Relaxed structures from a DFT study of Cl on Te's site at the Te core of the 30° Shockley partial in ZnTe (F-43m)

They can include metastable forms and reference structures, such as a clean host or a free molecule. Learned potentials proposed many of the starting structures, and made any amorphous part.

The defect in the dipole's cell (ClTe287Zn288, charge +1), relaxed in r2SCAN:
576
Lattice="23.1802 -21.2111 1.0321 21.8721 21.2111 -1.1864 0 0 17.2967" pbc="T T T"
Zn 14.383 10.975 -0.459
Zn 29.388 11.072 -0.518
Te 29.392 13.696 -0.477
Te 16.925 6.578 -0.395
Te 24.448 6.619 -0.35
Zn 19.421 7.468 -0.353
Zn 26.922 7.528 -0.409
Te 19.409 10.12 -0.383
Te 26.906 10.162 -0.427
Zn 21.906 11.014 -0.376
Te 14.415 13.646 -0.448
Te 21.923 13.663 -0.351
Zn 16.928 14.524 -0.367
Zn 24.42 14.564 -0.378
Zn 24.51 3.978 -0.268
Te 24.463 17.208 -0.302
Zn 19.507 18.086 -0.261
Te 27.242 -0.451 -0.053
Zn 22.225 0.437 -0.075
Zn 29.672 0.508 -0.071
Zn 14.724 0.331 0.009
Te 24.944 -3.974 0.123
Zn 19.916 -3.097 0.117
Zn 27.435 -3.102 0.15
Te 17.447 -3.992 0.196
Te 32.585 -3.919 0.277
Te 15.017 -7.523 0.382
Zn 32.567 -6.615 0.369
Zn 12.474 -3.072 0.402
Zn 10.014 -6.623 0.611
Zn 35.124 -3.144 0.649
Te 10.001 -4.013 0.678
Te 40.167 -4.026 0.743
Zn 5.09 -3.091 0.829
Te 35.363 -0.453 0.948
Te 42.824 -0.466 0.906
Te 5.182 -0.443 0.957
Zn 40.363 0.448 0.959
Zn 2.732 0.461 1.034
Te 40.548 3.092 1.179
Zn 5.506 3.983 1.262
Zn 35.689 4.101 1.333
Te 35.674 6.711 1.409
Zn 8.103 7.461 1.446
Zn 33.172 0.734 1.545
Te 10.684 2.969 1.525
Te 33.179 3.292 1.599
Zn 30.651 7.59 1.614
Te 30.65 10.209 1.628
Zn 13.166 3.901 1.704
Te 13.151 6.569 1.661
Te 28.19 6.653 1.748
Te 15.65 10.114 1.716
Zn 25.654 11.043 1.743
Zn 28.154 14.587 1.699
Zn 28.223 4.023 1.822
Te 20.699 6.606 1.819
Zn 15.653 7.452 1.752
Zn 23.185 7.499 1.811
Te 23.165 10.143 1.785
Zn 18.153 10.997 1.775
Te 18.178 13.654 1.796
Te 25.662 13.683 1.773
Zn 20.682 14.546 1.817
Te 18.287 3.069 1.875
Te 25.779 3.089 1.905
Zn 20.767 3.959 1.902
Te 20.736 17.197 1.892
Zn 23.242 18.106 1.874
Zn 11.162 0.301 1.967
Te 23.502 -0.451 2.104
Te 30.97 -0.439 2.119
Zn 18.505 0.428 2.096
Zn 25.964 0.451 2.086
Te 16.055 -0.474 2.168
Te 26.151 -18.102 2.275
Zn 21.181 -17.212 2.307
Te 21.184 -3.978 2.287
Te 28.737 -3.966 2.337
Zn 23.664 -3.095 2.269
Te 21.248 -14.568 2.389
Te 28.749 -14.572 2.387
Zn 23.752 -13.678 2.366
Te 23.774 -11.028 2.394
Zn 26.278 -10.152 2.406
Zn 18.786 -10.143 2.44
Te 18.759 -7.506 2.424
Te 26.272 -7.496 2.378
Zn 21.246 -6.623 2.368
Zn 28.775 -6.633 2.425
Zn 16.176 -3.108 2.353
Zn 31.245 -3.118 2.387
Zn 16.308 -13.65 2.483
Te 31.301 -11.073 2.486
Te 16.292 -11.024 2.525
Te 13.721 -4.025 2.522
Zn 33.808 -10.2 2.598
Te 33.826 -7.516 2.554
Zn 13.759 -6.644 2.553
Zn 11.277 -10.136 2.691
Te 11.267 -7.515 2.744
Zn 36.346 -6.679 2.741
Te 36.398 -4.004 2.814
Zn 8.803 -3.085 2.882
Zn 38.935 -3.135 2.91
Te 6.308 -3.991 2.968
Te 8.864 -0.458 3.12
Te 39.097 -0.47 3.107
Zn 6.441 0.497 3.104
Zn 36.668 0.504 3.133
Zn 44.076 0.45 3.083
Te 1.487 -0.449 3.188
Te 6.765 3.124 3.428
Zn 39.354 4.014 3.358
Te 36.847 3.126 3.468
Zn 9.348 3.941 3.576
Te 9.346 6.605 3.637
Zn 34.425 7.583 3.594
Zn 31.883 4.133 3.781
Te 31.921 6.737 3.76
Zn 11.869 7.446 3.798
Te 11.882 10.124 3.753
Zn 29.391 11.077 3.804
Te 29.395 13.704 3.846
Te 14.509 3.053 3.92
Te 16.934 6.596 3.932
Zn 26.926 7.531 3.915
Te 19.415 10.13 3.942
Te 26.91 10.166 3.897
Zn 14.391 10.992 3.869
Zn 21.911 11.021 3.95
Te 14.419 13.659 3.879
Zn 24.425 14.571 3.946
Te 29.486 3.126 3.991
Zn 16.998 3.944 4.015
Te 24.452 6.622 3.976
Zn 19.43 7.48 3.974
Te 21.928 13.67 3.974
Zn 16.933 14.531 3.96
Te 24.47 17.216 4.022
Te 22.048 3.08 4.08
Zn 24.516 3.982 4.058
Zn 19.511 18.089 4.066
Te 12.373 -0.493 4.289
Te 19.779 -0.456 4.272
Te 27.238 -0.451 4.271
Zn 14.805 0.432 4.321
Zn 22.241 0.44 4.254
Zn 29.669 0.507 4.253
Zn 24.912 -17.21 4.439
Te 24.944 -3.974 4.447
Zn 19.914 -3.097 4.439
Te 22.399 -18.112 4.459
Te 24.991 -14.56 4.522
Zn 27.505 -13.683 4.546
Te 22.506 -7.501 4.534
Zn 25.001 -6.627 4.532
Te 17.444 -3.991 4.512
Zn 27.435 -3.102 4.474
Te 17.519 -14.561 4.631
Zn 20.021 -13.675 4.562
Te 20.028 -11.033 4.595
Te 27.535 -11.025 4.572
Zn 30.05 -10.166 4.634
Zn 22.525 -10.149 4.558
Te 30.059 -7.492 4.601
Zn 17.499 -6.627 4.588
Te 32.585 -3.917 4.601
Zn 15.04 -10.149 4.699
Te 15.018 -7.525 4.699
Zn 32.568 -6.614 4.692
Zn 12.469 -3.099 4.678
Te 12.538 -11.009 4.831
Zn 10.021 -6.633 4.93
Te 10.009 -4.011 5.015
Zn 35.125 -3.144 4.973
Te 40.171 -4.02 5.07
Zn 5.096 -3.079 5.147
Te 42.828 -0.464 5.238
Te 35.362 -0.452 5.27
Te 5.204 -0.427 5.271
Zn 40.366 0.448 5.287
Zn 10.127 0.383 5.388
Zn 2.744 0.465 5.357
Te 40.55 3.093 5.504
Zn 5.495 3.998 5.581
Zn 35.69 4.102 5.657
Te 35.674 6.712 5.734
Te 10.572 3.025 5.761
Zn 8.088 7.501 5.78
Zn 33.171 0.734 5.868
Te 33.18 3.293 5.923
Zn 30.651 7.591 5.938
Zn 13.134 3.84 6.018
Te 13.126 6.532 5.983
Te 15.644 10.103 6.041
Te 30.65 10.21 5.951
Zn 28.154 14.589 6.023
Zn 28.223 4.023 6.148
Te 20.702 6.607 6.144
Te 28.19 6.653 6.074
Zn 15.631 7.435 6.076
Zn 23.187 7.5 6.136
Te 23.167 10.144 6.11
Zn 18.148 10.992 6.1
Zn 25.655 11.044 6.067
Te 18.178 13.651 6.122
Te 25.664 13.685 6.097
Zn 20.684 14.545 6.143
Te 18.292 3.069 6.2
Te 25.779 3.089 6.232
Zn 20.771 3.961 6.227
Te 20.742 17.197 6.218
Zn 23.25 18.108 6.201
Te 23.503 -0.452 6.437
Te 30.97 -0.439 6.442
Zn 18.51 0.426 6.415
Zn 25.965 0.451 6.414
Te 16.059 -0.465 6.489
Te 26.146 -18.097 6.596
Zn 21.183 -17.212 6.634
Te 21.182 -3.979 6.61
Zn 23.664 -3.097 6.593
Te 21.25 -14.568 6.714
Te 28.745 -14.559 6.714
Zn 23.755 -13.679 6.691
Te 23.777 -11.029 6.718
Zn 26.281 -10.153 6.732
Te 18.757 -7.507 6.747
Te 26.273 -7.497 6.703
Zn 21.245 -6.623 6.693
Zn 28.777 -6.635 6.749
Te 28.737 -3.967 6.661
Zn 16.166 -3.106 6.66
Zn 31.245 -3.119 6.711
Zn 16.307 -13.644 6.809
Te 31.296 -11.044 6.817
Zn 18.786 -10.143 6.763
Te 13.713 -4.018 6.835
Te 16.289 -11.017 6.853
Zn 33.809 -10.188 6.928
Te 33.826 -7.506 6.881
Zn 13.765 -6.634 6.863
Zn 11.279 -10.14 7.011
Te 11.274 -7.519 7.063
Zn 36.347 -6.674 7.068
Te 36.397 -4 7.139
Zn 8.804 -3.087 7.214
Zn 38.934 -3.133 7.235
Te 6.309 -3.987 7.29
Te 39.093 -0.469 7.43
Zn 44.093 0.449 7.411
Te 8.85 -0.457 7.5
Te 1.51 -0.447 7.519
Zn 6.425 0.469 7.456
Zn 36.665 0.505 7.456
Zn 39.354 4.013 7.681
Te 6.73 3.11 7.751
Te 36.847 3.126 7.792
Zn 9.285 3.944 7.873
Zn 34.426 7.586 7.918
Te 9.334 6.607 7.956
Zn 31.884 4.135 8.105
Te 31.922 6.739 8.085
Zn 11.863 7.436 8.118
Te 11.88 10.115 8.077
Zn 29.388 11.071 8.127
Te 14.487 3.02 8.235
Zn 26.923 7.528 8.24
Te 26.907 10.163 8.222
Zn 14.388 10.984 8.194
Te 14.418 13.653 8.204
Te 29.391 13.697 8.168
Te 29.488 3.126 8.316
Zn 16.974 3.929 8.328
Te 16.924 6.584 8.253
Te 24.449 6.619 8.302
Zn 19.421 7.471 8.295
Te 19.411 10.124 8.266
Zn 21.909 11.018 8.274
Te 21.929 13.667 8.3
Zn 16.931 14.527 8.284
Zn 24.427 14.568 8.272
Te 24.476 17.213 8.349
Te 22.043 3.076 8.408
Zn 24.512 3.979 8.385
Zn 19.508 18.087 8.388
Te 12.404 -0.594 8.516
Te 19.761 -0.458 8.607
Te 27.242 -0.453 8.596
Zn 14.758 0.391 8.646
Zn 22.228 0.436 8.583
Zn 29.672 0.507 8.578
Te 22.403 -18.112 8.786
Zn 24.917 -17.211 8.768
Te 17.441 -3.995 8.823
Te 24.945 -3.976 8.77
Zn 19.912 -3.099 8.762
Zn 27.437 -3.105 8.799
Te 24.992 -14.561 8.85
Zn 20.022 -13.675 8.886
Zn 27.505 -13.684 8.879
Te 20.029 -11.033 8.918
Te 27.535 -11.026 8.902
Zn 22.527 -10.151 8.882
Te 22.508 -7.503 8.857
Te 30.057 -7.488 8.931
Zn 17.496 -6.631 8.911
Zn 25.003 -6.629 8.856
Te 32.585 -3.916 8.927
Te 17.521 -14.562 8.953
Zn 30.047 -10.16 8.971
Zn 15.036 -10.134 9.026
Te 15.007 -7.505 9.031
Zn 32.568 -6.611 9.02
Zn 12.486 -3.1 9.043
Te 12.537 -11.005 9.156
Zn 10.018 -6.654 9.246
Te 10.023 -4.036 9.329
Zn 35.124 -3.142 9.299
Te 40.169 -4.024 9.393
Zn 5.106 -3.087 9.478
Te 35.362 -0.451 9.595
Te 42.823 -0.465 9.555
Te 5.224 -0.436 9.634
Zn 10.338 0.435 9.646
Zn 40.362 0.449 9.608
Zn 2.758 0.461 9.702
Te 40.55 3.093 9.828
Zn 5.497 3.985 9.923
Te 10.569 3.06 10.05
Zn 35.689 4.102 9.981
Te 35.674 6.712 10.058
Zn 8.09 7.483 10.117
Zn 33.171 0.734 10.194
Te 33.18 3.293 10.247
Zn 13.125 3.841 10.322
Te 13.127 6.527 10.306
Zn 30.652 7.592 10.263
Te 30.651 10.212 10.275
Te 28.191 6.654 10.397
Zn 15.631 7.424 10.401
Te 15.641 10.093 10.366
Te 23.163 10.139 10.435
Zn 18.144 10.984 10.425
Zn 25.653 11.042 10.393
Te 18.174 13.643 10.446
Te 25.668 13.683 10.424
Zn 28.162 14.585 10.351
Te 18.268 3.053 10.521
Zn 28.224 4.023 10.472
Te 20.69 6.597 10.468
Zn 23.178 7.494 10.461
Zn 20.678 14.539 10.466
Te 20.733 17.191 10.54
Zn 23.24 18.101 10.522
Te 25.78 3.088 10.555
Zn 20.754 3.95 10.552
Zn 25.967 0.45 10.736
Te 16.034 -0.504 10.81
Te 23.506 -0.454 10.758
Te 30.971 -0.439 10.768
Zn 18.491 0.417 10.76
Te 26.148 -18.101 10.928
Te 21.183 -3.982 10.931
Zn 23.664 -3.099 10.916
Zn 21.184 -17.212 10.959
Te 21.25 -14.568 11.039
Te 28.746 -14.571 11.046
Zn 23.755 -13.68 11.018
Te 23.776 -11.029 11.044
Te 26.273 -7.498 11.029
Zn 21.247 -6.626 11.015
Te 28.737 -3.968 10.988
Zn 16.197 -3.135 10.99
Zn 31.245 -3.119 11.037
Zn 16.307 -13.647 11.129
Te 31.296 -11.058 11.147
Zn 26.28 -10.155 11.061
Zn 18.787 -10.144 11.086
Te 18.758 -7.508 11.068
Zn 28.777 -6.637 11.08
Te 16.29 -11.021 11.17
Te 33.825 -7.513 11.206
Zn 13.758 -6.638 11.215
Te 13.728 -4.009 11.184
Zn 33.808 -10.197 11.254
Zn 11.28 -10.14 11.339
Te 11.27 -7.517 11.39
Zn 36.345 -6.678 11.392
Te 36.396 -4.003 11.463
Zn 8.833 -3.136 11.528
Te 6.325 -3.99 11.62
Zn 38.933 -3.135 11.559
Te 9.007 -0.484 11.728
Zn 44.073 0.451 11.73
Te 1.482 -0.454 11.832
Te 39.094 -0.47 11.754
Zn 6.527 0.443 11.797
Zn 36.666 0.504 11.781
Zn 39.353 4.014 12.005
Te 6.757 3.089 12.083
Te 36.847 3.126 12.116
Zn 9.314 3.913 12.221
Zn 34.425 7.584 12.243
Te 9.343 6.578 12.291
Zn 31.884 4.134 12.429
Te 31.921 6.738 12.409
Zn 11.865 7.422 12.447
Te 11.878 10.103 12.402
Te 26.914 10.169 12.546
Zn 14.385 10.978 12.518
Zn 29.397 11.086 12.453
Te 14.415 13.648 12.527
Te 29.411 13.715 12.497
Te 14.421 2.916 12.554
Te 29.488 3.126 12.64
Te 16.897 6.531 12.578
Te 24.451 6.621 12.623
Zn 19.396 7.441 12.62
Zn 26.926 7.533 12.563
Te 19.398 10.1 12.59
Zn 21.895 11.003 12.598
Te 21.918 13.654 12.622
Zn 16.928 14.524 12.607
Zn 24.416 14.558 12.595
Te 22.043 3.076 12.727
Zn 16.928 3.862 12.653
Zn 24.512 3.98 12.706
Te 24.462 17.203 12.667
Zn 19.506 18.085 12.712
Te 19.775 -0.464 12.924
Te 27.241 -0.451 12.92
Zn 22.238 0.437 12.903
Zn 29.671 0.507 12.902
Zn 14.73 0.286 12.955
Te 22.402 -18.112 13.111
Zn 24.918 -17.213 13.1
Te 24.943 -3.975 13.094
Zn 19.921 -3.105 13.087
Zn 27.435 -3.103 13.123
Te 24.992 -14.563 13.176
Zn 20.02 -13.675 13.21
Zn 27.508 -13.69 13.211
Te 20.027 -11.032 13.242
Te 27.536 -11.031 13.229
Zn 22.524 -10.15 13.206
Te 22.506 -7.502 13.182
Zn 17.505 -6.637 13.237
Zn 25.001 -6.628 13.181
Te 17.451 -4.001 13.16
Cl 12.583 -0.758 13.177
Te 17.519 -14.561 13.277
Zn 15.04 -10.153 13.347
Zn 30.052 -10.177 13.305
Te 30.058 -7.5 13.259
Zn 32.566 -6.616 13.344
Te 32.584 -3.919 13.251
Te 15.02 -7.528 13.352
Zn 12.547 -3.146 13.383
Te 12.537 -11.008 13.482
Zn 10.043 -6.62 13.578
Zn 35.124 -3.145 13.622
Te 10.056 -3.987 13.669
Te 40.167 -4.027 13.717
Zn 5.09 -3.1 13.801
Te 5.197 -0.453 13.906
Te 35.362 -0.453 13.919
Te 42.821 -0.467 13.88
Zn 40.361 0.448 13.933
Zn 9.904 0.405 14.034
Zn 2.744 0.46 13.994
Te 40.548 3.092 14.152
Zn 5.519 3.969 14.262
Zn 35.689 4.102 14.306
Te 10.606 2.947 14.373
Te 35.674 6.711 14.383
Zn 33.171 0.734 14.515
Zn 8.108 7.44 14.468
Te 33.18 3.292 14.571
Te 13.121 6.494 14.629
Zn 30.651 7.592 14.586
Te 30.65 10.211 14.6
Zn 13.177 3.803 14.694
Te 28.19 6.654 14.721
Zn 15.624 7.412 14.724
Te 15.637 10.082 14.687
Zn 18.14 10.979 14.747
Zn 25.648 11.034 14.715
Te 25.655 13.672 14.745
Zn 28.146 14.572 14.675
Te 18.269 3.054 14.842
Zn 28.223 4.024 14.795
Te 20.69 6.595 14.789
Zn 23.177 7.49 14.782
Te 23.159 10.134 14.757
Te 18.172 13.639 14.768
Zn 20.676 14.537 14.789
Zn 23.241 18.102 14.846
Te 25.779 3.089 14.878
Zn 20.754 3.949 14.869
Te 20.734 17.19 14.864
Te 16.027 -0.495 15.132
Te 23.505 -0.453 15.083
Te 30.971 -0.44 15.091
Zn 18.483 0.417 15.052
Zn 25.966 0.451 15.061
Zn 23.665 -3.097 15.241
Te 26.158 -18.106 15.251
Zn 21.181 -17.212 15.283
Zn 23.752 -13.679 15.341
Zn 21.247 -6.624 15.342
Te 21.184 -3.98 15.261
Te 28.737 -3.967 15.31
Zn 16.193 -3.128 15.322
Te 21.247 -14.568 15.362
Te 28.753 -14.585 15.371
Te 23.774 -11.029 15.367
Zn 26.277 -10.153 15.382
Zn 18.786 -10.144 15.412
Te 18.759 -7.507 15.398
Te 26.271 -7.497 15.352
Zn 28.775 -6.635 15.4
Zn 31.245 -3.119 15.361
Zn 16.307 -13.649 15.455
Te 31.302 -11.088 15.478
Te 16.291 -11.023 15.498
Te 33.823 -7.519 15.529
Zn 13.766 -6.659 15.522
Te 13.743 -4.039 15.53
Zn 33.805 -10.203 15.577
Zn 11.278 -10.135 15.663
Te 11.27 -7.514 15.721
Zn 36.343 -6.681 15.715
Te 36.395 -4.006 15.787
Zn 8.765 -3.073 15.835
Te 6.292 -4.014 15.94
Zn 38.932 -3.136 15.883
Te 1.495 -0.452 16.15
Te 39.092 -0.471 16.079
Zn 6.456 0.396 16.082
Zn 44.082 0.448 16.051
Zn 36.664 0.504 16.106
Te 8.864 -0.507 16.178
Zn 39.352 4.012 16.329
Te 6.758 3.053 16.416
Te 36.846 3.125 16.44
Zn 9.354 3.759 16.586
Te 9.362 6.484 16.626
Zn 34.425 7.586 16.567
Te 31.921 6.738 16.732
Te 11.876 10.095 16.721
Zn 31.884 4.135 16.753
Zn 11.857 7.41 16.768
Te 14.495 2.998 16.908
Te 22.04 3.077 17.049
Te 29.487 3.127 16.963
Zn 16.973 3.921 16.983
Te 12.327 -0.558 17.139
Te 19.758 -0.457 17.237
Te 22.402 -18.114 17.432
Zn 24.916 -17.214 17.416
Te 24.99 -14.563 17.496
Zn 20.02 -13.675 17.534
Zn 27.504 -13.688 17.524
Te 27.535 -11.029 17.547
Zn 22.524 -10.149 17.53
Te 22.507 -7.502 17.506
Zn 25.001 -6.626 17.504
Te 17.519 -14.563 17.602
Te 20.027 -11.033 17.567
Zn 30.049 -10.169 17.615
Te 30.058 -7.495 17.577
Zn 17.499 -6.628 17.564
Zn 15.04 -10.148 17.674
Te 12.537 -11.005 17.805
